Calculated properties

DFT (PBEsol) gives V2PdN [R3m] a bulk modulus of 237 GPa.
DFT (PBEsol) predicts that VNbC2 [I41/amd] has a bulk modulus of 317 GPa.
PET-OMat-S (machine-learned potential) gives BaPdH2 [R-3m] a bulk modulus of 28 GPa.
DFT (PBEsol) predicts that TaAu2 [P6/mmm] has a bulk modulus of 218 GPa.
hybrid DFT (HSE06) gives InGa2N2As [P3m1] a bulk modulus of 115 GPa.
PET-MAD-S 1.6 (machine-learned potential) gives ScMoC2 [P6_3/mmc] a bulk modulus of 245 GPa.
DFT (PBEsol) gives YRuGa5 [P4/mmm] a bulk modulus of 100 GPa.
hybrid DFT (HSE06) gives Ta2VNi [P4/mmm] a bulk modulus of 215 GPa.
SevenNet-l3i5+D3(BJ) (machine-learned potential) predicts that YScO2S [P4mm] has a bulk modulus of 103 GPa.
DFT (PBEsol) gives Hf4LiCu [Cmmm] a bulk modulus of 102 GPa.
PET-OMat-S (machine-learned potential) gives Ta2NbRh9 [P-3m1] a bulk modulus of 249 GPa.
hybrid DFT (HSE06) gives CaTaN2 [R-3m] a bulk modulus of 217 GPa.
PET-OMAD-S+D3(BJ) (machine-learned potential) predicts that MgAgCl3 [R-3] has a bulk modulus of 49 GPa.
PET-OMAD-S (machine-learned potential) predicts that Nb3W5 [Im-3m] has a bulk modulus of 238 GPa.
DFT (PBEsol) predicts that Y2CuZnAs2O2 [P-4m2] has a bulk modulus of 85 GPa.
MACE-MPA-0 (machine-learned potential) predicts that Cd3Pt6CoNi2 [C2/m] has a bulk modulus of 165 GPa.